Relaxed structures from a DFT study of a Mo vacancy near the interface of amorphous HfO2 on monolayer MoS2

They can include metastable forms and reference structures, such as a clean host or a free molecule. Learned potentials proposed many of the starting structures, and made any amorphous part.

A periodic cell (H8Hf46Mo15O96S32, charge +4), relaxed in HSE06+D3(BJ):
197
Lattice="12.6898 0 0 0 10.9897 0 0 0 19.6023" pbc="T T T"
S 1.263 1.341 1.635
S 4.442 1.372 1.585
S 7.595 1.358 1.591
S 10.756 1.401 1.615
S 12.374 4.034 1.605
S 6.034 4.121 1.579
S 9.212 4.113 1.58
S 7.619 6.859 1.591
S 10.824 6.898 1.593
S 6.044 9.591 1.6
S 9.191 9.634 1.61
S 2.844 4.11 1.651
S 1.248 6.732 1.653
S 4.419 6.855 1.674
S 12.389 9.656 1.864
S 2.62 9.408 2.221
Mo 5.999 0.424 3.138
Mo 9.177 0.46 3.141
Mo 4.483 3.188 3.144
Mo 7.614 3.205 3.114
Mo 6.044 5.927 3.149
Mo 9.216 5.948 3.105
Mo 12.414 5.87 3.09
Mo 7.624 8.691 3.146
Mo 12.269 0.519 3.197
Mo 2.908 0.599 3.196
Mo 1.261 3.158 3.189
Mo 10.77 3.219 3.16
Mo 4.629 8.644 3.209
Mo 10.711 8.726 3.183
Mo 2.86 5.853 3.277
S 2.668 9.489 4.293
S 10.797 6.855 4.64
S 1.257 1.344 4.736
S 4.489 1.388 4.724
S 7.586 1.372 4.652
S 10.695 1.413 4.713
S 2.905 4.012 4.727
S 6.065 4.105 4.681
S 12.368 4.121 4.707
S 9.177 4.15 4.664
S 1.343 6.712 4.71
S 7.654 6.846 4.669
S 6.098 9.622 4.744
S 9.157 9.618 4.692
S 4.515 6.841 4.754
S 12.298 9.624 4.785
O 11.887 9.846 6.268
H 10.059 10.456 6.753
O 2.477 2.102 7.168
O 12.083 2.278 7.165
H 8.306 3.624 7.15
O 9.484 0.026 7.287
O 8.168 2.683 7.319
H 6.313 5.53 7.495
O 11.726 7.242 7.486
O 1.565 4.81 7.561
O 6.807 6.357 7.582
O 3.635 6.622 7.629
H 10.766 7.275 7.559
Hf 10.255 2.006 7.725
O 5.248 3.934 7.748
O 4.293 9.844 7.697
O 1.831 9.872 7.741
O 5.101 1.108 8.224
Hf 3.045 0.547 8.254
Hf 0.965 2.857 8.267
Hf 3.563 4.737 8.317
Hf 12.674 9.163 8.253
O 10.242 3.894 8.368
O 7.611 9.072 8.434
Hf 0.188 5.897 8.532
Hf 3.286 8.285 8.504
Hf 6.445 2.608 8.608
O 1.256 7.603 8.697
Hf 5.968 10.23 8.799
O 7.497 0.702 9.156
O 1.054 1.147 9.233
O 10.761 9.022 9.221
Hf 7.307 7.121 9.288
Hf 9.129 10.224 9.284
O 10.452 0.985 9.403
O 9.24 6.43 9.406
O 5.312 8.164 9.486
O 2.754 3.285 9.577
O 7.442 4.401 9.623
O 0.17 4.273 9.659
Hf 9.464 4.402 10.056
O 0.461 9.744 10.138
O 3.156 0.151 10.242
O 3.847 5.445 10.19
O 12.356 6.683 10.367
O 5.917 2.537 10.545
O 2.993 8.2 10.567
O 5.791 10.611 10.726
O 8.538 8.589 10.763
Hf 10.311 7.494 10.882
O 8.564 2.659 11.018
O 11.054 3.284 10.993
Hf 1.173 0.54 11.132
O 6.504 6.3 11.068
Hf 4.613 7.029 11.219
Hf 0.928 8.104 11.188
O 8.899 10.96 11.247
Hf 7.117 1.093 11.396
Hf 10.361 1.536 11.404
Hf 3.04 3.919 11.511
O 10.413 5.578 11.479
Hf 6.772 4.165 11.606
Hf 12.255 4.756 11.746
Hf 4.072 10.287 11.848
O 1.585 5.289 11.885
O 1.859 2.243 12.091
O 11.707 8.362 12.094
O 12.088 0.714 12.185
O 4.918 4.187 12.373
O 5.149 8.644 12.432
O 2.029 10.141 12.354
Hf 8.32 9.336 12.714
O 9.328 7.464 12.946
O 4.558 0.71 13.016
O 6.915 2.439 13.037
O 8.25 4.697 12.959
O 1.565 7.84 12.997
O 3.805 6.529 13.063
O 7.136 10.882 13.113
O 9.843 1.665 13.345
O 12.407 3.588 13.414
O 9.996 9.86 13.513
O 12.272 6.144 13.592
O 2.838 4.008 13.706
Hf 1.857 6.047 13.967
Hf 11.085 7.966 14.043
Hf 11.247 0.354 14.18
Hf 1.391 2.575 14.158
O 6.076 5.957 14.164
Hf 8.603 3.048 14.283
Hf 8.11 6.322 14.348
Hf 5.055 7.739 14.278
O 7.208 8.335 14.312
Hf 5.963 0.93 14.422
Hf 1.651 9.429 14.358
Hf 4.702 4.474 14.495
O 12.307 9.579 14.532
O 1.75 0.509 14.63
O 3.614 9.123 14.788
O 10.066 6.205 15.077
O 4.855 2.504 15.175
Hf 11.644 4.791 15.176
O 1.014 4.577 15.34
O 1.43 7.519 15.338
O 12.514 1.747 15.366
O 3.509 5.871 15.444
O 7.586 1.806 15.518
O 10.254 3.295 15.455
O 7.872 4.575 15.474
O 5.766 10.35 15.641
O 10.248 0.55 15.838
O 10.034 8.73 15.864
O 2.318 2.568 16.112
O 5.291 7.837 16.309
O 12.048 6.546 16.383
O 7.913 6.989 16.439
Hf 7.104 8.946 16.516
O 5.343 4.548 16.605
O 1.703 9.661 16.602
Hf 1.331 0.704 16.707
Hf 3.941 9.505 16.809
Hf 11.291 2.092 17.051
Hf 4.287 2.419 17.123
Hf 10.243 7.128 17.084
O 11.902 4.083 17.161
Hf 0.889 7.716 17.213
O 8.145 10.52 17.167
O 3.388 0.516 17.317
Hf 1.289 3.975 17.294
Hf 7.256 5.114 17.297
O 12.136 0.124 17.432
Hf 3.858 5.99 17.436
Hf 10.332 10.183 17.363
Hf 7.817 1.564 17.487
O 1.699 5.92 17.85
O 3.13 7.921 17.8
O 11.711 8.444 17.928
O 5.875 1.557 17.953
O 0.612 2.205 18.023
O 7.865 3.465 18.098
O 3.317 3.987 18.054
O 5.704 9.474 18.115
O 9.801 1.29 18.217
O 9.223 5.688 18.22
O 9.114 8.529 18.297
H 5.889 10.379 18.406
H 9.596 4.86 18.532
O 5.718 6.161 18.531
H 5.882 7.049 18.858
H 9.062 8.289 19.221

A periodic cell (H8Hf46Mo15O96S32, charge +4), relaxed in HSE06+D3(BJ):
197
Lattice="12.6898 0 0 0 10.9897 0 0 0 19.6023" pbc="T T T"
S 1.391 1.071 1.631
S 4.561 1.088 1.588
S 7.734 1.122 1.567
S 10.903 1.154 1.599
S 2.997 3.809 1.587
S 6.155 3.864 1.567
S 9.343 3.9 1.555
S 12.549 3.874 1.567
S 4.577 6.606 1.612
S 7.755 6.63 1.579
S 10.978 6.686 1.611
S 6.192 9.36 1.593
S 9.329 9.387 1.649
S 1.501 6.654 1.685
S 3 9.282 1.688
S 12.586 9.348 1.944
Mo 6.155 0.198 3.126
Mo 9.306 0.24 3.137
Mo 1.411 2.939 3.149
Mo 4.585 2.933 3.131
Mo 7.747 2.963 3.092
Mo 10.924 3.006 3.11
Mo 3.032 5.607 3.138
Mo 6.179 5.691 3.121
Mo 9.348 5.729 3.1
Mo 12.555 5.689 3.118
Mo 4.647 8.455 3.143
Mo 3.01 0.177 3.164
Mo 12.418 0.286 3.203
Mo 7.737 8.438 3.159
Mo 10.854 8.511 3.221
S 1.462 6.694 4.54
S 9.327 3.909 4.631
S 2.931 9.27 4.566
S 1.384 1.105 4.702
S 4.586 1.105 4.684
S 7.719 1.151 4.654
S 10.837 1.222 4.683
S 3.008 3.824 4.698
S 6.184 3.858 4.653
S 12.523 3.895 4.665
S 4.603 6.596 4.674
S 7.765 6.595 4.672
S 10.932 6.617 4.664
S 6.17 9.378 4.709
S 9.265 9.4 4.709
S 12.391 9.487 4.884
O 11.871 9.851 6.303
H 9.979 10.501 6.734
H 8.248 3.676 7.13
O 2.429 2.163 7.179
O 12.026 2.335 7.171
O 9.443 0.083 7.293
O 8.113 2.738 7.312
H 6.273 5.616 7.49
O 11.686 7.299 7.513
O 1.517 4.879 7.552
O 6.773 6.439 7.584
O 3.588 6.697 7.623
H 10.726 7.336 7.591
Hf 10.2 2.066 7.737
O 4.257 9.919 7.714
O 5.206 4.014 7.751
O 1.794 9.936 7.795
O 5.061 1.183 8.239
Hf 3.007 0.617 8.268
Hf 0.918 2.917 8.264
Hf 3.519 4.815 8.317
Hf 12.638 9.225 8.292
O 10.19 3.951 8.381
O 7.575 9.141 8.444
Hf 3.253 8.356 8.514
Hf 6.399 2.683 8.612
Hf 0.154 5.962 8.551
O 1.222 7.665 8.733
Hf 5.934 10.305 8.807
O 7.461 0.774 9.165
O 1.006 1.221 9.249
O 10.724 9.087 9.246
Hf 7.268 7.192 9.297
Hf 9.091 10.289 9.297
O 10.409 1.049 9.413
O 9.203 6.5 9.421
O 5.277 8.23 9.493
O 2.71 3.367 9.581
O 7.403 4.473 9.63
O 0.132 4.337 9.669
Hf 9.424 4.471 10.069
O 3.802 5.529 10.191
O 0.424 9.812 10.174
O 3.117 0.238 10.26
O 12.313 6.747 10.387
O 5.877 2.61 10.553
O 2.963 8.284 10.585
O 5.755 10.682 10.733
O 8.498 8.66 10.776
Hf 10.272 7.561 10.9
O 8.527 2.73 11.028
O 11.017 3.353 11.004
Hf 1.139 0.615 11.147
O 6.467 6.371 11.077
Hf 4.577 7.102 11.232
Hf 0.895 8.163 11.203
O 8.86 0.041 11.258
Hf 7.077 1.166 11.403
Hf 10.324 1.606 11.413
Hf 2.996 3.999 11.514
O 10.374 5.645 11.496
Hf 6.731 4.237 11.612
Hf 12.217 4.827 11.755
O 1.547 5.376 11.891
Hf 4.034 10.36 11.856
O 1.821 2.324 12.104
O 11.674 8.43 12.108
O 12.053 0.791 12.199
O 4.875 4.268 12.375
O 5.119 8.719 12.44
O 2.001 10.225 12.377
Hf 8.287 9.414 12.724
O 4.527 0.782 13.025
O 6.876 2.517 13.044
O 8.212 4.771 12.962
O 9.295 7.54 12.955
O 1.532 7.92 13.014
O 3.772 6.608 13.081
O 7.103 10.959 13.124
O 9.808 1.738 13.354
O 12.374 3.667 13.428
O 9.966 9.937 13.52
O 12.242 6.22 13.606
O 2.798 4.09 13.714
Hf 1.821 6.125 13.98
Hf 11.054 8.043 14.053
Hf 11.217 0.43 14.188
Hf 1.358 2.654 14.172
O 6.042 6.034 14.174
Hf 8.569 3.122 14.285
Hf 5.027 7.822 14.288
O 7.177 8.412 14.321
Hf 5.927 1.005 14.431
Hf 8.077 6.396 14.351
Hf 1.621 9.509 14.375
Hf 4.665 4.553 14.499
O 12.276 9.656 14.546
O 1.718 0.588 14.648
O 3.583 9.2 14.802
O 10.033 6.281 15.084
O 4.816 2.582 15.178
Hf 11.61 4.868 15.186
O 12.482 1.827 15.378
O 0.979 4.658 15.357
O 1.398 7.596 15.355
O 7.55 1.887 15.523
O 10.22 3.372 15.462
O 7.841 4.649 15.475
O 3.47 5.941 15.461
O 5.735 10.426 15.653
O 10.216 0.631 15.846
O 9.996 8.809 15.868
O 2.284 2.651 16.127
O 5.265 7.916 16.317
O 12.013 6.629 16.394
O 7.884 7.059 16.438
Hf 7.082 9.021 16.528
O 5.313 4.619 16.613
O 1.671 9.739 16.62
Hf 1.3 0.784 16.723
Hf 3.915 9.585 16.821
Hf 11.257 2.171 17.06
Hf 4.256 2.503 17.129
Hf 10.203 7.206 17.088
O 11.866 4.162 17.174
Hf 0.851 7.797 17.227
O 8.112 10.609 17.164
O 3.36 0.597 17.322
Hf 1.252 4.057 17.309
Hf 7.23 5.188 17.298
O 12.101 0.203 17.441
Hf 3.831 6.068 17.443
Hf 10.295 10.264 17.366
Hf 7.784 1.645 17.492
O 3.102 7.992 17.8
O 1.653 6.003 17.889
O 11.661 8.523 17.944
O 5.844 1.647 17.96
O 0.579 2.286 18.038
O 7.843 3.544 18.108
O 3.284 4.075 18.064
O 5.677 9.546 18.128
O 9.769 1.367 18.227
O 9.196 5.764 18.229
O 9.043 8.607 18.275
H 5.862 10.445 18.431
H 9.568 4.934 18.537
O 5.708 6.25 18.516
H 5.866 7.15 18.818
H 8.975 8.396 19.205

A periodic cell (H8Hf46Mo15O96S32, charge +3, net moment 1 μB), relaxed in HSE06+D3(BJ):
197
Lattice="12.6898 0 0 0 10.9897 0 0 0 19.6023" pbc="T T T"
S 4.496 1.207 1.61
S 7.684 1.239 1.589
S 2.903 3.901 1.593
S 12.449 3.934 1.604
S 6.087 3.983 1.571
S 9.278 3.996 1.586
S 1.348 6.617 1.601
S 4.472 6.722 1.587
S 7.68 6.745 1.578
S 10.899 6.769 1.631
S 3.021 9.479 1.582
S 6.149 9.495 1.601
S 1.318 1.162 1.676
S 10.85 1.238 1.658
S 9.284 9.493 1.668
S 12.58 9.422 1.977
Mo 6.105 0.328 3.14
Mo 4.514 3.062 3.128
Mo 7.675 3.081 3.111
Mo 2.927 5.729 3.12
Mo 6.089 5.822 3.107
Mo 9.259 5.835 3.118
Mo 12.453 5.754 3.147
Mo 4.523 8.605 3.081
Mo 2.957 0.289 3.217
Mo 9.239 0.341 3.17
Mo 1.334 3.029 3.18
Mo 10.839 3.092 3.161
Mo 7.669 8.546 3.157
Mo 10.822 8.601 3.231
Mo 12.385 0.361 3.252
S 1.354 6.772 4.527
S 6.099 4.001 4.649
S 4.487 6.74 4.631
S 2.923 9.496 4.641
S 1.318 1.216 4.745
S 4.546 1.261 4.69
S 7.651 1.274 4.684
S 10.765 1.297 4.729
S 2.941 3.951 4.697
S 9.234 4.025 4.662
S 12.441 3.975 4.705
S 7.662 6.713 4.67
S 10.84 6.714 4.683
S 6.077 9.48 4.685
S 9.205 9.476 4.695
S 12.373 9.552 4.911
O 11.912 9.911 6.347
H 9.557 10.204 6.602
O 2.444 2.09 7.202
H 8.672 3.754 7.167
O 12.052 2.268 7.264
H 10.903 7.353 7.28
O 9.466 10.854 7.305
O 11.853 7.365 7.421
H 6.232 5.532 7.451
O 6.728 6.36 7.539
Hf 10.291 1.688 7.609
O 1.464 4.761 7.576
O 3.555 6.637 7.598
O 8.618 2.95 7.703
O 5.24 3.96 7.769
O 1.819 9.831 7.838
O 4.261 9.848 7.77
O 5.116 1.141 8.226
Hf 3.045 0.544 8.28
Hf 0.984 2.837 8.342
Hf 3.498 4.754 8.273
Hf 12.661 9.135 8.33
O 10.895 4.731 8.355
Hf 3.204 8.271 8.544
O 7.575 9.064 8.451
Hf 6.465 2.657 8.636
Hf 12.639 5.735 8.55
Hf 5.953 10.262 8.8
O 1.171 7.554 8.864
O 7.507 0.742 9.114
O 1.034 1.095 9.259
Hf 7.199 7.098 9.261
O 10.73 8.99 9.311
O 10.431 0.91 9.367
O 9.14 6.508 9.417
Hf 9.092 10.146 9.363
O 5.274 8.147 9.507
O 2.859 3.231 9.556
O 7.437 4.496 9.585
Hf 9.533 4.489 9.806
O 0.472 4.251 9.875
O 3.718 5.524 10.148
O 3.16 0.179 10.262
O 0.456 9.691 10.254
O 12.174 6.59 10.389
O 5.92 2.591 10.515
O 2.975 8.245 10.625
O 11.066 3.283 10.708
O 5.819 10.64 10.726
O 8.483 8.63 10.814
Hf 10.226 7.451 10.94
O 8.553 2.722 10.961
O 6.457 6.311 11.078
Hf 0.872 7.954 11.146
Hf 1.158 0.52 11.165
Hf 4.565 7.034 11.243
O 8.881 0.025 11.257
Hf 7.11 1.142 11.402
Hf 10.322 1.613 11.354
O 10.259 5.467 11.441
Hf 2.947 3.998 11.459
Hf 6.791 4.23 11.578
Hf 12.202 4.739 11.693
Hf 4.072 10.307 11.844
O 1.517 5.447 11.919
O 1.802 2.298 12.074
O 11.661 8.324 12.094
O 12.044 0.766 12.16
O 4.873 4.269 12.296
O 5.158 8.664 12.432
O 2.099 10.264 12.439
Hf 8.283 9.373 12.744
O 4.588 0.756 12.98
O 6.896 2.495 13.013
O 8.185 4.75 13.011
O 9.295 7.481 12.966
O 1.515 7.92 12.988
O 3.768 6.584 13.104
O 7.143 10.946 13.134
O 9.825 1.757 13.297
O 12.338 3.612 13.37
O 9.974 9.9 13.502
O 12.209 6.185 13.604
O 2.786 4.067 13.66
Hf 1.802 6.116 13.965
Hf 11.075 8.006 14.047
Hf 11.209 0.412 14.148
Hf 1.351 2.628 14.134
O 6.035 6.012 14.182
Hf 8.565 3.104 14.281
Hf 5.032 7.803 14.289
O 7.186 8.385 14.336
Hf 5.934 0.979 14.422
Hf 4.647 4.534 14.448
Hf 8.072 6.365 14.38
Hf 1.626 9.493 14.352
O 12.278 9.646 14.511
O 1.722 0.577 14.641
O 3.583 9.168 14.8
O 4.817 2.568 15.135
O 10.024 6.252 15.103
Hf 11.595 4.844 15.17
O 12.474 1.804 15.343
O 0.96 4.616 15.309
O 1.378 7.585 15.335
O 10.216 3.34 15.447
O 7.551 1.863 15.514
O 7.847 4.62 15.502
O 3.444 5.884 15.455
O 5.734 10.391 15.631
O 10.209 0.602 15.809
O 10.002 8.779 15.863
O 2.288 2.637 16.092
O 5.257 7.884 16.319
O 12.015 6.598 16.387
O 7.874 7.038 16.462
Hf 7.068 8.995 16.536
O 5.308 4.585 16.594
O 1.672 9.721 16.608
Hf 1.306 0.765 16.699
Hf 3.903 9.559 16.817
Hf 11.259 2.143 17.032
Hf 4.258 2.494 17.094
Hf 10.212 7.183 17.095
O 11.864 4.135 17.151
Hf 0.858 7.775 17.216
O 8.108 10.579 17.16
O 3.362 0.581 17.288
Hf 1.251 4.032 17.273
Hf 7.223 5.155 17.314
Hf 10.299 10.242 17.344
O 12.102 0.181 17.408
Hf 3.824 6.032 17.429
Hf 7.782 1.62 17.484
O 3.087 7.961 17.779
O 5.838 1.621 17.92
O 1.651 5.969 17.855
O 11.681 8.502 17.928
O 0.581 2.263 18.005
O 3.276 4.043 18.044
O 7.832 3.509 18.121
O 5.664 9.526 18.116
O 9.773 1.342 18.196
O 9.198 5.732 18.222
O 9.08 8.594 18.291
H 5.842 10.421 18.437
H 9.573 4.911 18.55
O 5.691 6.199 18.513
H 5.85 7.076 18.872
H 9.036 8.417 19.23

A periodic cell (H8Hf46Mo15O96S32, charge +3, net moment 1 μB), relaxed in HSE06+D3(BJ):
197
Lattice="12.6898 0 0 0 10.9897 0 0 0 19.6023" pbc="T T T"
S 4.499 1.241 1.641
S 7.649 1.239 1.628
S 6.101 3.992 1.609
S 9.275 4.01 1.602
S 12.454 3.952 1.622
S 7.694 6.759 1.607
S 10.91 6.787 1.632
S 6.097 9.487 1.637
S 1.323 1.243 1.676
S 10.831 1.277 1.654
S 2.946 3.939 1.653
S 1.377 6.648 1.73
S 4.522 6.731 1.661
S 9.255 9.519 1.657
S 12.459 9.517 1.905
S 2.634 9.289 2.297
Mo 7.682 3.092 3.139
Mo 9.28 5.85 3.128
Mo 6.064 0.313 3.191
Mo 9.233 0.354 3.175
Mo 2.945 0.474 3.245
Mo 1.337 3.073 3.213
Mo 4.551 3.067 3.191
Mo 10.834 3.112 3.174
Mo 2.992 5.726 3.199
Mo 12.451 5.744 3.168
Mo 6.13 5.814 3.161
Mo 4.675 8.518 3.236
Mo 7.679 8.574 3.179
Mo 10.802 8.634 3.209
Mo 12.376 0.424 3.251
S 2.716 9.34 4.346
S 1.353 6.681 4.608
S 7.652 1.275 4.699
S 10.755 1.316 4.737
S 6.143 3.998 4.704
S 9.246 4.046 4.679
S 12.425 3.988 4.735
S 4.577 6.691 4.747
S 7.717 6.734 4.693
S 10.857 6.746 4.677
S 9.224 9.498 4.7
S 1.311 1.279 4.777
S 4.541 1.272 4.775
S 2.968 3.953 4.755
S 6.144 9.494 4.782
S 12.373 9.59 4.848
O 11.963 9.908 6.311
H 9.501 10.198 6.588
O 2.452 2.092 7.198
H 8.695 3.744 7.153
H 10.928 7.35 7.233
O 12.058 2.27 7.272
O 9.489 10.832 7.311
O 11.871 7.367 7.408
H 6.233 5.527 7.46
O 6.716 6.363 7.541
Hf 10.299 1.675 7.596
O 1.47 4.761 7.573
O 3.549 6.644 7.594
O 8.641 2.952 7.707
O 4.269 9.844 7.743
O 5.244 3.959 7.768
O 1.832 9.825 7.802
O 5.115 1.141 8.224
Hf 3.052 0.544 8.271
Hf 0.99 2.84 8.343
Hf 3.502 4.755 8.266
Hf 12.666 9.138 8.307
O 10.903 4.749 8.35
O 7.576 9.067 8.443
Hf 12.645 5.74 8.548
Hf 3.212 8.275 8.547
Hf 6.474 2.659 8.636
Hf 5.953 10.266 8.793
O 1.174 7.563 8.861
O 7.508 0.742 9.105
O 1.048 1.091 9.248
Hf 7.199 7.109 9.256
O 10.735 8.98 9.304
O 10.433 0.903 9.359
O 9.133 6.504 9.413
Hf 9.099 10.141 9.358
O 2.867 3.23 9.548
O 5.271 8.155 9.503
O 7.437 4.482 9.576
Hf 9.535 4.487 9.791
O 0.479 4.249 9.871
O 3.715 5.527 10.14
O 3.166 0.162 10.249
O 0.459 9.697 10.233
O 12.18 6.589 10.387
O 5.92 2.587 10.512
O 2.978 8.243 10.628
O 11.068 3.281 10.693
O 5.822 10.639 10.722
O 8.483 8.627 10.806
Hf 10.227 7.447 10.932
O 8.554 2.718 10.957
O 6.458 6.309 11.065
Hf 0.869 7.964 11.138
Hf 1.159 0.518 11.156
Hf 4.565 7.028 11.243
O 8.883 0.022 11.25
Hf 10.323 1.612 11.345
Hf 7.112 1.14 11.398
O 10.26 5.463 11.43
Hf 2.947 3.996 11.452
Hf 6.792 4.228 11.57
Hf 12.203 4.737 11.686
Hf 4.074 10.299 11.837
O 1.518 5.441 11.917
O 12.046 0.764 12.149
O 1.806 2.295 12.064
O 11.659 8.327 12.086
O 4.873 4.277 12.287
O 5.165 8.659 12.427
O 2.097 10.259 12.428
Hf 8.283 9.37 12.739
O 4.586 0.747 12.976
O 6.893 2.493 13.007
O 8.183 4.748 13.005
O 9.294 7.478 12.959
O 1.509 7.917 12.981
O 3.766 6.587 13.102
O 7.145 10.945 13.131
O 9.826 1.756 13.288
O 12.338 3.608 13.361
O 9.974 9.898 13.494
O 12.205 6.183 13.595
O 2.789 4.064 13.655
Hf 1.802 6.114 13.959
Hf 11.073 8.004 14.041
Hf 11.209 0.411 14.138
Hf 1.351 2.626 14.125
O 6.032 6.012 14.177
Hf 8.563 3.102 14.275
Hf 5.034 7.804 14.287
O 7.186 8.383 14.334
Hf 1.624 9.491 14.343
Hf 5.932 0.975 14.418
Hf 4.647 4.533 14.445
Hf 8.07 6.362 14.376
O 12.277 9.644 14.505
O 1.72 0.575 14.63
O 3.58 9.165 14.792
O 4.817 2.566 15.129
O 10.021 6.248 15.098
Hf 11.594 4.842 15.161
O 12.474 1.803 15.334
O 0.958 4.614 15.3
O 1.38 7.584 15.329
O 10.215 3.337 15.438
O 7.548 1.861 15.507
O 7.843 4.616 15.497
O 3.442 5.881 15.451
O 5.73 10.384 15.623
O 10.21 0.598 15.798
O 9.997 8.775 15.854
O 2.287 2.635 16.084
O 5.251 7.881 16.319
O 12.011 6.6 16.375
O 7.869 7.034 16.458
Hf 7.067 8.992 16.538
O 5.303 4.584 16.59
O 1.669 9.719 16.6
Hf 1.303 0.765 16.689
Hf 3.9 9.559 16.809
Hf 11.257 2.142 17.024
Hf 4.255 2.496 17.089
O 11.862 4.136 17.142
Hf 10.207 7.181 17.089
O 8.105 10.58 17.145
Hf 0.851 7.775 17.208
O 3.357 0.579 17.285
Hf 1.249 4.032 17.266
Hf 7.218 5.153 17.312
Hf 10.296 10.241 17.334
O 12.099 0.179 17.398
Hf 3.818 6.034 17.426
Hf 7.779 1.619 17.478
O 1.649 5.972 17.844
O 3.085 7.969 17.79
O 5.833 1.615 17.912
O 11.673 8.501 17.918
O 0.577 2.263 17.993
O 3.27 4.043 18.038
O 7.826 3.507 18.117
O 5.659 9.54 18.113
O 9.768 1.34 18.182
O 9.19 5.732 18.217
O 9.068 8.594 18.278
H 5.835 10.442 18.413
O 5.68 6.186 18.519
H 9.566 4.919 18.563
H 5.843 7.048 18.909
H 9.021 8.421 19.218
